Simulation summary

Formula	Space group	System	Method	Remark	Surface energy [J/m²]
Co$_{2}$Pt$_{6}$Ni(010)	Fmmm, #69	thickness t = 11.2 Å	EAM (force field)	-	2.52
Ag$_{2}$Cu$_{7}$(110)	Immm, #71	thickness t = 4.2 Å	GGA-PBEsol	-	1.44
NbW$_{2}$Mo$_{3}$(010)	Cmmm, #65	thickness t = 9.5 Å	HSE	doubtful: it includes the strain energy of another functional's geometry	4.46
L12 NbRu$_{3}$(311)	-	thickness t = 7.0 Å	r2SCAN+D3(BJ)	-	3.37